{"formula": "H-terminated Si(100)-(2×1) (one H per dimer atom)", "case": "Ni atom (in C5H7NiO2; bonded to 2 O, and to 2 Si of the surface) of the adsorbed product of the step Si-H* + Ni(acac)2 → Si-Ni(acac)* + Hacac, θ = 0.85 nm⁻²", "xc": "r2SCAN+rVV10", "remark": "the product may have lower forms", "shortest bond length Ni-O [Å]": 1.84, "longest bond length Ni-O [Å]": 1.90, "shortest bond length Ni-Si (to the surface) [Å]": 2.11, "longest bond length Ni-Si (to the surface) [Å]": 2.37, "height above the adsorbate-free surface's top heavy atom [Å]": 1.0}